Simulation summary

fluorinated α-Al2O3(0001), with 10.2 F per nm², reaction Al* + 3 F* + 3 iPrOH(g) → Al vacancy + Al(OiPr)3(g) + 3 HF(g) at a top Al atom (originally bonded to 3 F and 3 O), in a rebuilt form of the surface, 1.37 nm² cell by RPBE//r²SCAN+rVV10 (remark: r2SCAN+rVV10 missed its lab check on which materials etch; the surface has many rebuilt forms, and lower ones may exist) -> energy of the overall reaction per atom removed 4.53 eV
ZrO₂:Zn (Pca2₁, 3.12% cation-site substitution, 1.56% of O sites vacant for charge balance), (111) epitaxial film, +2% biaxial strain, alloy modeled by one Zr₃₁ZnO₆₃ SQS, polarization reversal of 32 formula units along the lowest path found without constraints by LDA (remark: not checked against measurements) -> switching barrier Eb 4.8 meV per formula unit
rutile O₂Ti in P4₂/mnm, no. 136, Ti vacancy defect (Vac_{Ti}), net magnetization 2 μB (q = 0), 1 μB (q = -1) by r2SCAN (remark: one charge is never the lowest (negative U); one vibration describes it poorly; depends on the cell's size; from an extrapolated curve; such values missed their lab check) -> Huang–Rhys S of the final charge state 0 after a vertical transition at the geometry of charge state -1 53
the second transition state in the aqueous cleavage of the Ge-Ge bond of Ge(OH)F2-GeH3 (a cluster model of germanium) by F⁻, 3 further explicit waters, etchant at 1 mol/L, associative path; at this point: Ge-Ge breaks by ωB97M-V/SMD//B3LYP-D4 -> WBI of the Ge–Ge bond to the leaving group 0.09, IAO partial charge of the central Ge 1.84 e, leaving-germanium IAO charge -0.35 e
Mo-O bond-breaking step in wet etching of MoO₃ (modeled by the MoO₂(OH)-OMoO₂OH cluster) by liquid water, hydrolyzed in pure water, 6 more waters included explicitly by ωB97M-V/SMD//B3LYP-D4 (remark: this method missed its lab check; includes the metal's uptake of water; the metal may hold too few waters; forms with a further bridge, which can be much lower, were left out) -> reactant-complex free energy at 25 °C, referenced to the free reactants -25.9 kJ mol⁻¹, relative Gibbs free energy of the Mo–O cleavage TS at 25 °C (separated reactants = 0) 22.9 kJ mol⁻¹, G_rel of the product complex (25 °C, reference: infinitely separated reactants) -5.6 kJ mol⁻¹
the gas-phase ion-pair formation e⁻ + WCl4(OiPr)2 → WCl3(OiPr)2⁺ + Cl⁻ + e⁻ by B2GP-PLYP-D3(BJ)//ωB97X-D3(BJ) (remark: not checked against measurements) -> 0 K thermochemical limit for the reaction 6.20 eV
N vacancy near the interface of SiO2 on Si3N4 (model 2), 4.9 Å deep in the a-Si₃N₄ layer measured from interface 2, bonded to 3 Si by HSE06 (remark: one site in one model) -> net spin moment of the cell at charge +1 0.00 μB, d_min(Si–Si) across the vacancy, q = +1 2.35 Å
RhSi in Pnma, no. 62, Ni at an interstitial site (Niᵢ) by optB86b-vdW on r²SCAN geometries (remark: not checked against measurements) -> heat of solution of Ni from bulk nickel 1.17 eV
GaSb (F-43m) with S on 3.12% of the Sb sites (5.5×10²⁰ cm⁻³), periodic array of neutral dopants, at the undoped r2SCAN+rVV10 lattice, no spin-orbit coupling by r2SCAN (remark: the same calculation in HSE06 missed its lab check) -> computed Δ(EC − EV) of the pristine host with the same density n of jellium-compensated electrons 0.000 eV
cubic BP, Ti atom occupying a B lattice site (Ti_{B}), relaxed off-site Ti configuration, +1 charge state by PBEsol (partly with r²SCAN force constants) + T-matrix (remark: not checked against measurements; from a small supercell, whose images affect the defect strongly) -> ν_res, lowest resonant scattering frequency of phonons, sharp or broad, from phase shifts 4.7 THz
hydroxylated α-cristobalite SiO₂(101) (single silanols, 4.9 OH/nm²), reaction O-SiH(NMe2)2* + OH → O-SiH(NMe2)(NMeCH2)* + H2O (hydrogen abstraction by a radical; following O-H* + SiH(NMe2)3 → O-SiH(NMe2)2* + HNMe2; the grafted Si is bonded to one O of the surface), cell area 1.63 nm² by r²SCAN+rVV10 (remark: not checked against measurements) -> energy of the separated products relative to the separated reactants -1.15 eV, relative energy of the adsorbed product state before desorption (separated reactants = 0) -1.93 eV, desorption energy E_des of the gaseous product 0.78 eV
monoclinic HfO₂ in P2₁/c, no. 14, Ti atom occupying a Hf lattice site neighboring a Si atom occupying a Hf lattice site (Ti_{Hf}–Si_{Hf}), charge state +1, total spin 1/2, approximate point group C1 by DD-PBE0 on HSE06 geometries (remark: a lower, rearranged state exists) -> summed spin population Σρ(Hf) -0.02 electrons, summed spin population Σρ(O) 1.03 electrons, summed spin population Σρ(Si) -0.01 electrons, summed spin population Σρ(Ti) 0.00 electrons